Simulation summary

Compound, Symmetry, Case, Theory, Remark, Result
Cu3Ti2Si(10-10) surface, P63/mmc, t_film = 8.4 Å, DFT-PBEsol, -, density of states within about 0.2 eV of the Fermi level 0.712 states/eV per atom; spin polarisation near the Fermi level 12.93 %; largest spin moment on one atom 0.972 μB
MoNCl3, P-1, "sheet, 1 layer", vdW-DF2, -, electron affinity 6.2 eV
HgAg2GeSSe3(0 1 0) surface, Cm, t_film = 12.4 Å, DFT (r2SCAN), -, ionization potential 6.0 eV
P2Se3, P21/c, -, PBE0-1/3, -, theoretical band gap 4.0 eV
MgIrGe, P4/nmm, "(100) surface, 10.2 Å film", HSE12, doubtful: it includes the strain energy of another functional's geometry, surface energy 1.4 J/m²
HfCoFeSi2(1 0 0) surface, I-4m2, t_film = 5.6 Å, DFT-PBEsol, -, work function 4.7 eV
α-cesium perrhenate(0 0 1) surface, I41/amd, t_film = 14.7 Å, DFT-PBEsol, -, surface energy 0.1 J/m²
Au8NbTa3, Immm, -, hybrid DFT (HSE06), -, volume 17 Å³ per atom
MoW3C4, P-6m2, -, rev-vdW-DF2, -, density of states within about 0.2 eV of the Fermi level 0.163 states/eV per atom
ZnMg2O3(0 1 0) surface, Ama2, t_film = 7.9 Å, rigid-ion Morse (force field), -, surface energy 0.8 J/m²
full-Heusler Co2MnGe, -, "As_Co center, dopant: As, 6.25%", r2SCAN+rVV10, -, density of states within about 0.4 eV of the Fermi level 0.359 states/eV per atom; spin polarisation near the Fermi level 39.04 %; net spin moment of the cell 42.11 μB; largest spin moment on one atom 3.345 μB
Sc3SiSe, -, "(100)-cut slab, thickness: approx. 15 Å, indexing: ordered cell, substitution: Y for outermost Sc", hybrid DFT (HSE06), -, work function 2.8 eV
GaIrSrBa(11-20) surface, R3m, t_film = 8.7 Å, hybrid DFT (HSE06), -, density of states within about 0.2 eV of the Fermi level 0.539 states/eV per atom
Ga3ZnY2(11-20) surface, P3m1, t_film = 6.5 Å, DFT (r2SCAN), -, surface energy 1.3 J/m²
Ga7InN7As, Pm, "V_N (q = 0) center (site 5 of 7), 32-atom supercell, elemental reference states", DFT (r2SCAN), -, defect formation energy 3.5 eV
Rb2MgHF3, Immm, "(100) surface, 8.1 Å film", HISS+SOC, -, ionization potential 5.5 eV
digallium pentatelluride(1 0 1) surface, I4/m, t_film = 10.3 Å, hybrid DFT (HSE06), -, surface energy 0.2 J/m²
Ni2RhHf, P4/mmm, "Pd_Rh center, substitution level 1/8", DFT (r2SCAN), -, lattice constant a 3.761 Å; lattice constant c 3.823 Å; mean distance from the doped site to its 12 nearest neighbours 2.686 Å; change in volume per atom 0.142 %
CuRu3Ta2Ti2, R3m, "Ag_Cu center, substitution level 1/4", DFT (r2SCAN), -, substitution energy 1.0 eV
Ru3CrNb2, R-3m, -, PET-OMat-S (machine-learned potential), -, elastic constant C44 42.09 GPa; highest zone-centre vibration of the computed cell 287.8 cm⁻¹; Poisson's ratio (Hill average) 0.378; longitudinal speed of sound in a polycrystal 5.641 km/s; transverse speed of sound in a polycrystal 2.500 km/s; elastic Debye temperature 339.1 K
TiZrAs2(11-20) surface, R3m, t_film = 7.3 Å, DFT (r2SCAN), -, mean distance to the nearest neighbour 2.549 Å; distance between the film's outermost nuclei 6.113 Å; shortest distance between two atoms 2.478 Å
Rh4SrSi3, P4/mmm, "V_Sr (q = 0) center, 32-atom supercell", hybrid DFT (HSE06), -, density of states within about 0.4 eV of the Fermi level 0.281 states/eV per atom
Sn2Co2Cu, Pmma, -, PET-OMat-S (machine-learned potential), -, shear modulus (Hill average) 57.15 GPa; Young's modulus (Hill average) 149.4 GPa; Poisson's ratio (Hill average) 0.307
Cu2Co, P2/m, -, SevenNet-0 (machine-learned potential), -, lowest optical phonon at the zone centre (negative if imaginary) 85.81 cm⁻¹
Al3NiPt(11-20) surface, P3m1, t_film = 8.2 Å, r2SCAN+rVV10, -, work function 4.9 eV
Sn6Nb6Sr, P6/mmm, "V_Sn (q = 0) center (site 2 of 3), 26-atom supercell", DFT (r2SCAN), -, density of states within about 0.4 eV of the Fermi level 0.635 states/eV per atom
WSnS2Se2, Cm, "sheet, 1 layer", rVV10, doubtful, work function 5.7 eV
Zr2Sn3S7Se3, Cm, -, MACE-MPA-0+D3(BJ) (machine-learned potential), without LO-TO splitting, top optical phonon 310 cm⁻¹
Mo3Rb2As3, P-6m2, "Cs_Rb center (site 1 of 2), substitution level 1/8", DFT (r2SCAN), -, lattice constant a 10.54 Å; lattice constant c 4.448 Å; mean distance from the doped site to its 6 nearest neighbours 3.763 Å; change in volume per atom 0.852 %
Mo2WNb, F-43m, "Ti_W center, substitution level 1/8", DFT (r2SCAN), -, lattice constant a 6.375 Å; mean distance from the doped site to its 8 nearest neighbours 2.778 Å; change in volume per atom -0.002 %
U2PN2, P-3m1, "(10-11) surface, 5.8 Å film", DFT (LDA), "doubtful: the average over energy may be far from the value at the Fermi level itself, and can even change the other way", density of states within about 0.2 eV of the Fermi level 1.848 states/eV per atom
IrCuS2, -, "(11-20)-cut slab, thickness ≈ 14 Å, indices referred to the ordered cell", BLYP, -, ionization potential 4.8 eV